First-principles data

When the recoil ejection of SiCl from the surface of H/Si$_{0.5}$Ge$_{0.5}$(100)-(2×1) (1 H per dimer atom) + HCl (0.8 nm⁻²) (E$_{kick}$ = 8.763 eV away from the surface along its normal, on SiCl as a whole, single run, 1 Si-Si and 2 Si-Ge anchoring bonds, Si 1.93 Å below the topmost atom, 1.22 nm² cell, 0 K) is calculated with r2SCAN molecular dynamics, the rise of the SiCl (at 10.02 fs) is 0.51 Å, the rise of the SiCl (at 20.92 fs) is 1.00 Å, the rise of the SiCl (at 35.04 fs) is 1.54 Å, the rise of the SiCl (at 50.44 fs) is 2.02 Å, the rise of the SiCl (at 70.24 fs) is 2.54 Å and the rise of the SiCl (at 92.24 fs) is 3.03 Å.